DFT results

formula, space group, method, elastic constant C46 [GPa]
Sb3AsTe6, P21/m, r2SCAN+rVV10, 6.0